a-SiO2 (4.1 OH/nm²), reaction O-H* + Ru(dmbd)(CO)3 → O-Ru(CO)3(dmbd·H)* (Ru(dmbd)(CO)3 = tricarbonyl(2,3-dimethylbutadiene)ruthenium) at a full inhibitor layer of trimethoxy(propyl)silane (bound by Si(nPr)(OMe)3 + H* → SiC5H13O2* + CH4O; 2.8 per nm²), less one molecule per cell,, 1.45 nm² cell, gas at 10 Pa
functional: transition-state theory on ωB97M-V//r2SCAN+rVV10
remark: not checked against measurements; an unconfirmed saddle; one patch of a glass that a learned potential made; the product can fall back, so it assumes a further step that takes 1 s; the slab has a lower form; with estimated vibrations
log10 of the site-normalised net rate (s⁻¹) at 150 °C, parallel reactions not considered: -19.1
log10 of the site-normalised net rate (s⁻¹) at 250 °C, parallel reactions not considered: -18.6
log10 of the site-normalised net rate (s⁻¹) at 350 °C, parallel reactions not considered: -18.2

amorphous Si3N4 with 4.3×10¹⁴ cm⁻² NH2 and 4.3×10¹⁴ cm⁻² NH, reaction N-H* + Hf(NO3)4 → N-Hf(NO3)3* + HNO3 at a full inhibitor layer of acetylacetone (enol) (bound by Hacac + NH2* → C5H7O2* + NH3; 3.4 per nm²), 1.16 nm² cell, gas at 10 Pa
functional: transition-state theory on HSE06-D3(BJ)//r2SCAN+rVV10
remark: not checked against measurements; from a constrained structure, not a true saddle; its edge-sharing tetrahedra may be unusually reactive; one patch of a glass that a learned potential made; the final products' energy is unknown; the slab has a lower form; with estimated vibrations
log10 of the site-normalised net rate (s⁻¹) at 150 °C, parallel reactions not considered: -52.1
log10 of the site-normalised net rate (s⁻¹) at 250 °C, parallel reactions not considered: -42.3
log10 of the site-normalised net rate (s⁻¹) at 350 °C, parallel reactions not considered: -36.1

bare Ru(0001), reaction Ru(tmm)(CO)3 → Ru(tmm)(CO)2* + CO* (Ru(tmm)(CO)3 = tricarbonyl(trimethylenemethane)ruthenium) at a full inhibitor layer of butylphosphonic acid (bound by BuPO3H2 → PC4H10O3* + ½ H2; 5.7 per nm²), 1.57 nm² cell, gas at 10 Pa
functional: transition-state theory on r2SCAN+rVV10
remark: not checked against measurements; a structure isn't fully relaxed; a surface atom is drawn up, over an unknown barrier; from a constrained structure, not a true saddle; other bonds change too; the final products' energy is unknown; the reference layer relaxed to a lower form; with estimated vibrations
log10 of the site-normalised net rate (s⁻¹) at 150 °C, parallel reactions not considered: -70.3
log10 of the site-normalised net rate (s⁻¹) at 250 °C, parallel reactions not considered: -57.1
log10 of the site-normalised net rate (s⁻¹) at 350 °C, parallel reactions not considered: -48.1

a-Al2O3 (7.2 OH/nm²), reaction O-H* + HfCp2Cl2 → O-Hf(C5H5)Cl2* + CpH (HfCp2Cl2 = dichlorobis(cyclopentadienyl)hafnium), 1.11 nm² cell, gas at 10 Pa
functional: transition-state theory on optB88-vdW//r2SCAN+rVV10
remark: r2SCAN+rVV10 missed its lab check on sticking probabilities; one patch of a glass that a learned potential made; the slab has a lower form; with estimated vibrations
log10 of the site-normalised net rate (s⁻¹) at 150 °C, parallel reactions not considered: 3.4
log10 of the site-normalised net rate (s⁻¹) at 250 °C, parallel reactions not considered: 3.7
log10 of the site-normalised net rate (s⁻¹) at 350 °C, parallel reactions not considered: 3.0
log10 of the site-normalised net rate (s⁻¹) at 450 °C, parallel reactions not considered: 2.3

W (110), bare, reaction Mo(CO)6 → Mo(CO)5* + CO* at a full inhibitor layer of ethanethiol (bound by EtSH → C2H5S* + ½ H2; 6.1 per nm²), 1.48 nm² cell, gas at 10 Pa
functional: transition-state theory on optB88-vdW//r2SCAN+rVV10
remark: not checked against measurements; the inhibitors move aside, over an unknown barrier; with estimated vibrations
log10 of the site-normalised net rate (s⁻¹) at 150 °C, parallel reactions not considered: -29.3
log10 of the site-normalised net rate (s⁻¹) at 250 °C, parallel reactions not considered: -24.2
log10 of the site-normalised net rate (s⁻¹) at 350 °C, parallel reactions not considered: -20.7